Simulation summary

crystal & space group & functional & formation energy [eV per atom] \\
\hline
Cs$_{2}$PtF$_{4}$Cl$_{2}$ & I4/mmm & WC & -2.1 \\